crystal  symmetry  method  result
SnGeF$_4$  C222$_1$  SevenNet-0 (machine-learned potential)  ω$_{max}$(Γ) of the simulation cell 472.0 cm⁻¹; excess enthalpy over a mechanical mixture of P41212 SnF$_2$ and P41212 GeF$_2$ -3.796 meV atom⁻¹
Al$_3$GaP$_4$  P$\bar{4}$3m  GFN1-xTB (tight binding)  ω$_{max}$(Γ) of the simulation cell 369.1 cm⁻¹; excess enthalpy over a mechanical mixture of F$\bar{4}$3m GaP and F$\bar{4}$3m AlP -35.36 meV atom⁻¹
In$_2$GaAlN$_4$  Pm  PBE  ω$_{max}$(Γ) of the simulation cell 660.1 cm⁻¹; excess enthalpy over a mechanical mixture of Pm Ga$_3$AlN$_4$ and Pm In$_3$AlN$_4$ -1.124 meV atom⁻¹
Ge$_4$Bi$_3$SbSe$_{10}$  Pm  PET-OMat-S (machine-learned potential)  ω$_{max}$(Γ) of the simulation cell 200.4 cm⁻¹; excess enthalpy over a mechanical mixture of Cm Ge$_2$Sb$_2$Se$_5$ and Cm Ge$_2$Bi$_2$Se$_5$ 0.797 meV atom⁻¹
In$_2$Al$_2$GaAs$_4$Sb  Cm  PBE  ω$_{max}$(Γ) of the simulation cell 337.1 cm⁻¹; excess enthalpy over a mechanical mixture of Cm In$_2$Ga$_3$As$_4$Sb and Cm In$_2$Al$_3$As$_4$Sb 6.825 meV atom⁻¹
SnSiC$_2$  P$\bar{4}$m2  PBEsol  ω$_{max}$(Γ) of the simulation cell 713.6 cm⁻¹; excess enthalpy over a mechanical mixture of F$\bar{4}$3m SiC and F$\bar{4}$3m SnC 94.93 meV atom⁻¹
zinc-blende AlAs  F-43m  MACE-MPA-0 (machine-learned potential)  ω$_{max}$(Γ) of the simulation cell 329.9 cm⁻¹
Sn$_2$ZrTiO$_6$  P4mm  SevenNet-l3i5 (machine-learned potential)  ω$_{max}$(Γ) of the simulation cell 780.4 cm⁻¹
Be$_4$TeSe$_3$  P$\bar{4}$3m  PBEsol  ω$_{max}$(Γ) of the simulation cell 618.0 cm⁻¹; excess enthalpy over a mechanical mixture of F$\bar{4}$3m BeTe and F$\bar{4}$3m BeSe 30.44 meV atom⁻¹
Hg$_4$Te$_3$Se  P$\bar{4}$3m  SevenNet-l3i5 (machine-learned potential)  ω$_{max}$(Γ) of the simulation cell 138.3 cm⁻¹; excess enthalpy over a mechanical mixture of F$\bar{4}$3m HgTe and F$\bar{4}$3m HgSe 11.76 meV atom⁻¹
Na2Bi2Se3S  Imm2  SevenNet-l3i5 (machine-learned potential)  ω$_{max}$(Γ) of the simulation cell 179.3 cm⁻¹
B1 AlN  -  PET-OMAD-S (machine-learned potential)  ω$_{max}$(Γ) of the simulation cell 724.9 cm⁻¹
Be$_2$IBr$_3$  Cm  r²SCAN+D3(BJ)  ω$_{max}$(Γ) of the simulation cell 576.0 cm⁻¹; excess enthalpy over a mechanical mixture of Ibam BeBr$_2$ and Ibam BeI$_2$ 5.903 meV atom⁻¹
HfZrTi$_2$N$_4$O$_2$  P1  PBE  ω$_{max}$(Γ) of the simulation cell 795.6 cm⁻¹; excess enthalpy over a mechanical mixture of Cc ZrTiN$_2$O and Cc HfTiN$_2$O 0.349 meV atom⁻¹
Li$_2$CuMoWO$_8$  P1  r²SCAN  ω$_{max}$(Γ) of the simulation cell 897.3 cm⁻¹; largest atomic spin magnetic moment 0.680 μB; excess enthalpy over a mechanical mixture of P$\bar{1}$ Li$_2$CuW$_2$O$_8$ and P$\bar{1}$ Li$_2$CuMo$_2$O$_8$ 0.791 meV atom⁻¹
KLiTaNbO$_6$  F$\bar{4}$3m  PBEsol  ω$_{max}$(Γ) of the simulation cell 936.7 cm⁻¹
LaGdPt2Bi2  P-4m2  PBE  ω$_{max}$(Γ) of the simulation cell 143.2 cm⁻¹; largest atomic spin magnetic moment 6.956 μB; excess enthalpy over a mechanical mixture of F$\bar{4}$3m GdPtBi and F$\bar{4}$3m LaPtBi 6.020 meV atom⁻¹
Al2TaNbO8  Cm  SevenNet-l3i5 (machine-learned potential)  ω$_{max}$(Γ) of the simulation cell 937.1 cm⁻¹
In6AlGaTe8  Amm2  PET-MAD-S 1.6 (machine-learned potential)  ω$_{max}$(Γ) of the simulation cell 309.5 cm⁻¹; excess enthalpy over a mechanical mixture of Cmcm In$_3$GaTe$_4$ and Cmcm In$_3$AlTe$_4$ 0.148 meV atom⁻¹
HfZrSi$_2$O$_8$  I$\bar{4}$m2  PBE  ω$_{max}$(Γ) of the simulation cell 985.5 cm⁻¹; excess enthalpy over a mechanical mixture of I41/amd ZrSiO$_4$ and I41/amd HfSiO$_4$ 0.150 meV atom⁻¹
scheelite-type PbWO$_4$  -  PBEsol  ω$_{max}$(Γ) of the simulation cell 894.6 cm⁻¹
NbVO5  Pmc21  PBE  ω$_{max}$(Γ) of the simulation cell 1005 cm⁻¹
TiSiCSn  P3m1  SevenNet-l3i5 (machine-learned potential)  ω$_{max}$(Γ) of the simulation cell 870.0 cm⁻¹
GaIn$_3$O$_6$  R3  PBEsol  ω$_{max}$(Γ) of the simulation cell 607.9 cm⁻¹